[optB86b-vdW] Y2Rh3Au (R-3m), neutral Y-on-Au antisite, 24-atom cell, from the pure elements (remark: doubtful: it includes the strain energy of another functional's geometry): formation energy E_f = 0.98 eV
[PBEsol] monoclinic Ru2NiCu (P2/m, no. 10), neutral copper vacancy, 32-atom cell, μi = μi(pure element): formation energy E_f = 1.78 eV
[PBEsol] rhombohedral Au3AgZn4 (R-3m, no. 166), neutral gold vacancy (14-fold site), 32-atom cell, μi = μi(pure element): formation energy E_f = 0.93 eV
[r2SCAN+rVV10+SOC] Ba3SrMg4 (P4/mmm), neutral Ba vacancy (14-fold site), 32-atom cell, from the pure elements (remark: doubtful: it includes the strain energy of another functional's geometry): formation energy E_f = 1.75 eV
[PBEsol] tetragonal Ti2Ir2Sn (P4/mbm, no. 127), neutral titanium vacancy, 30-atom cell, μi = μi(pure element): formation energy E_f = 3.91 eV
[PBEsol] Cd3B2O6 (P-1), neutral Cd interstitial, 44-atom cell, from the pure elements: formation energy E_f = 2.45 eV
[r2SCAN] Hf3Fe2Ni (P4/mmm), neutral Ni vacancy, 24-atom cell, from the pure elements: formation energy E_f = 1.37 eV
[r2SCAN+rVV10] tetragonal MgNi2In (P4/mmm, no. 123), neutral nickel vacancy, 32-atom cell, μi = μi(pure element): formation energy E_f = 0.15 eV
[LDA] rhombohedral strontium titanate (R-3c, no. 167), neutral strontium vacancy, 40-atom cell, μi = μi(pure element) (remark: doubtful: it includes the strain energy of another functional's geometry): formation energy E_f = 9.38 eV
[r2SCAN] HgZnSSe (Cm), neutral S-on-Se antisite (site 3 of 3), 48-atom cell, from the pure elements: formation energy E_f = -0.18 eV
[HSE06] Y5ZrSb6 (C2/m), neutral Y vacancy (site 2 of 3), 36-atom cell, from the pure elements (remark: doubtful: it includes the strain energy of another functional's geometry): formation energy E_f = 4.02 eV
[LDA] tetragonal Sr2Zn5Sn3 (P4mm, no. 99), neutral tin vacancy (site 2 of 3), 30-atom cell, μi = μi(pure element) (remark: doubtful: it includes the strain energy of another functional's geometry): formation energy E_f = 1.35 eV
[vdW-DF-cx] HgTl2F2 (I4/mmm), neutral Tl interstitial, 25-atom cell, from the pure elements (remark: doubtful: it includes the strain energy of another functional's geometry): formation energy E_f = 1.03 eV
[rev-vdW-DF2] hexagonal MoSeTe (P6_3mc, no. 186), neutral tellurium vacancy, 24-atom cell, μi = μi(pure element): formation energy E_f = 2.51 eV
[PET-OMat-S+D3(BJ) (machine-learned potential)] monoclinic In2GaAl5N8 (Cm, no. 8), neutral gallium-on-indium antisite defect (site 1 of 2), 32-atom cell, μi = μi(pure element): formation energy E_f = -1.45 eV
[PBEsol] monoclinic SnGe2Si3N8 (Pm, no. 6), neutral nitrogen vacancy (site 6 of 8), 28-atom cell, μi = μi(pure element): formation energy E_f = 3.13 eV
[PBEsol] Pd5Zn (P-62m), neutral Pd vacancy (next to 10 Pd and 2 Zn), 36-atom cell, Pd-rich: formation energy E_f = 1.49 eV
[PET-OMat-S (machine-learned potential)] tetragonal Sr2Ni4SnSb3 (P-4m2, no. 115), neutral tin-on-strontium antisite defect, 30-atom cell, μi = μi(pure element): formation energy E_f = 2.47 eV
[PBEsol] monoclinic TaNb4TiC3 (Cm, no. 8), neutral tantalum vacancy, 36-atom cell, μi = μi(pure element): formation energy E_f = 5.30 eV
[r2SCAN] Y3Si4 (Cmcm), neutral Ne interstitial, 28-atom cell, Si-rich: formation energy E_f = 3.43 eV
[BLYP] tetragonal Hf2RuSi2 (P4/mbm, no. 127), neutral hafnium vacancy, 30-atom cell, μi = μi(pure element) (remark: doubtful: it includes the strain energy of another functional's geometry): formation energy E_f = 2.42 eV
[HSE06] rhombohedral MgLaPd2 (R-3m, no. 166), neutral palladium vacancy, 64-atom cell, μi = μi(pure element) (remark: doubtful: it includes the strain energy of another functional's geometry): formation energy E_f = 1.72 eV
[SevenNet-0 (machine-learned potential)] cubic Ni7Sn (Fm-3m, no. 225), neutral nickel-on-tin antisite defect, 32-atom cell, Sn-rich growth conditions: formation energy E_f = 0.54 eV
[rVV10] triclinic Pt4SSe5Te2 (P1, no. 1), neutral sulfur-on-platinum antisite defect (site 4 of 4), 24-atom cell, μi = μi(pure element): formation energy E_f = 1.84 eV